compound & system & functional & remark & result \\
\hline
Zn₂SnO₄ (P₄₁₂₂), with 6.25% of Zn replaced by Al (1.5 × 10^21 cm^-3) & charge-neutral periodic doping, site bonded to 6 oxygen atoms, cell fixed to the undoped r2SCAN lattice, dopant site symmetry 2, no spin-orbit interaction & r²SCAN & the same calculation in HSE06 missed its lab check & cc component of the optical mass tensor for undoped host bands rigidly filled to the same electron density 0.465 m_e; in-plane (⊥ c) electron optical mass for the rigid-band host at equal carrier concentration 0.474 m_e \\
P-4m2 phase of GaAlAs₂ in which zinc substitutes for 12.5% of the aluminum atoms (1.4×10²¹ dopants per cm³) & ordered-alloy model without spin-orbit coupling, periodic arrangement of neutral dopant atoms, undoped bulk r2SCAN cell dimensions & HSE06 on r²SCAN geometries & this method missed its lab check & m*_opt along c (rigid-band model of the undoped host at the same hole density) 0.493 m_e; optical mass for E ⊥ c in the rigid-band model of the undoped crystal at matched hole density 0.495 m_e \\
InGaZnO₄ (R3m) containing 1.4×10²¹ cm⁻³ of Ce_Zn defects (11.1% of Zn sites) & crystalline, separate Ga and Zn layers, periodic dopants (q = 0), undoped r2SCAN cell, w/o SOC & HSE06 on r²SCAN geometries & this method missed its lab check & cc component of the optical mass tensor for undoped host bands rigidly filled to the same electron density 0.534 m_e; in-plane (⊥ c) electron optical mass for the rigid-band host at equal carrier concentration 0.424 m_e \\
ZnO (P63mc) with As on 6.25% of the Zn sites (2.6×10²¹ cm⁻³) & periodic array of neutral dopants, at the undoped r2SCAN lattice, site symmetry m, no spin-orbit coupling & TASK on r²SCAN geometries & the same calculation in HSE06 missed its lab check & cc component of the optical mass tensor for undoped host bands rigidly filled to the same electron density 0.545 m_e; in-plane (⊥ c) electron optical mass for the rigid-band host at equal carrier concentration 0.567 m_e \\